DFT results

r²SCAN predicts that LiV₂Br₂Cl₄ (Pnn2, no. 34) has a V/N of 21.9 Å³/atom.
r²SCAN gives KCo₂Se₂ (I4/mmm, no. 139) a magnetization M of 0.24 Bohr magnetons per atom.
r²SCAN predicts that TaVC (Pca21) has a magnetization M of 0.00 Bohr magnetons per atom.
HSE06 predicts that LiYTeS (R3m, no. 160) has a calculated direct band gap of 2.96 eV and a crystallographic density Dx of 4.38 g cm⁻³.
r2SCAN+rVV10 gives CaBiO₂Cl (P2₁/m, no. 11) a V/N of 19.4 Å³/atom.
PBE predicts that CuSe₂S₇ (C2, no. 5) has a magnetization M of 0.00 Bohr magnetons per atom.
r2SCAN+U gives NiFe₃O₅F (P2₁/c, no. 14) a site magnetic moment (max.) of 3.88 μ_B, a saturation magnetic polarisation Js of 0.00 T and an energy advantage of parallel spin alignment over the best alternative arrangement of -197 meV per magnetic atom.
PBE gives half-Heusler TiIrSn a decomposition energy (negative if stable) of 11 meV per atom.
PBE predicts that LaIrPtSnGe (P4/nmm) has a V/N of 20.8 Å³/atom.
r2SCAN+U gives Fr₂CdNiF₆ (R3̄m, no. 166) (remark: the magnetic order is undecided) a site magnetic moment (max.) of 1.75 μ_B, a saturation magnetic polarisation Js of 0.00 T and an energy advantage of parallel spin alignment over the best alternative arrangement of 0.0 meV per magnetic atom.
r2SCAN+rVV10 predicts that P4S6 (P21/m) has a calculated E_gap of 2.24 eV.
r2SCAN+rVV10 predicts that CuIn₅Po₈ (P4̄2m, no. 111) has a V/N of 36.8 Å³/atom.
r²SCAN predicts that ErNiAl₄ (Cmcm, no. 63) (remark: 4f moments left out) has a magnetization M of 0.00 Bohr magnetons per atom.
r2SCAN, at 0 K, by one route predicts that rhombohedral BiAlO₃ (R3c, no. 161) has a spontaneous polarization of 93.0 μC/cm2.
PBEsol gives KBaPtSb (Ama2, no. 40) a magnetization M of 0.00 Bohr magnetons per atom.
r²SCAN gives RbCl₃ (Pa3̄, no. 205) a magnetization M of 0.00 Bohr magnetons per atom.
r²SCAN gives Zr₅HgSb₃ (P6₃/mcm, no. 193) a crystallographic density Dx of 8.64 g cm⁻³, a decomposition energy (negative if stable) of -55 meV per atom, a cohesive energy Ec of 4.81 eV atom⁻¹ and a density of states at the Fermi energy of 0.44 per eV per atom.
HSE06 gives Cs₂NaGaI₆ (Fm3̄m, no. 225) a calculated E_gap of 1.08 eV.
PBE predicts that CeV₄Si₂N₂ (Cmmm, no. 65) has a V/N of 13.1 Å³/atom.
a search for the first decomposition (r2SCAN+U), in part estimated by learned potentials gives Cs₂KMnO₄ (Cmc2₁, no. 36) (remark: the crystal is unstable) a decomposition energy per O₂ released of 4.55 eV per molecule.
Measurements on TlCdCl3 (phase not stated) find a density of 5.31 g/cm³. PBE gives TlCdCl₃ (Pnma, no. 62) a crystallographic density Dx of 4.97 g cm⁻³, a decomposition energy (negative if stable) of -14 meV per atom and a cohesive energy Ec of 2.53 eV atom⁻¹.
r²SCAN predicts that NaAgMnI₄ (I4̄, no. 82) has a V/N of 40.1 Å³/atom.
LDA predicts that ThZrO₄ (C2/c, no. 15) (compare: mixture) has a volume in the local-density approximation of 13.02 Å³/atom and a LDA formation energy of -3.979 eV atom⁻¹.
Measurements on InN (P63mc) find a formation enthalpy of -4.8 kcal/mol (298 K). r²SCAN gives InN (P6₃/mmc, no. 194) a formation enthalpy of 0.35 eV atom⁻¹.
HSEsol predicts that Ge₃SeS₅ (Cc, no. 9) has a formation enthalpy of -0.38 eV atom⁻¹.
PBE predicts that CaAlB₃ (Pnma, no. 62) has a magnetization M of 0.00 Bohr magnetons per atom.
r²SCAN gives KNaSrSn (F4̄3m, no. 216) a magnetization M of 0.00 Bohr magnetons per atom.
PBE gives AgIrF₈ (P4/nmm, no. 129) a V/N of 23.3 Å³/atom.
r²SCAN predicts that BaMn₂S₃ (Cmcm, no. 63) has a V/N of 23.7 Å³/atom.
r2SCAN+U predicts that Hg₇Mn₃F₂₀ (R3̄m, no. 166) has a formation enthalpy of -2.01 eV atom⁻¹.
HSE06 gives BaSr₂Cl₆ (Immm, no. 71) a calculated E_gap of 6.70 eV.
r²SCAN predicts that Li₂CoGa₄ (P4/mmm, no. 123) has a magnetization M of 0.00 Bohr magnetons per atom.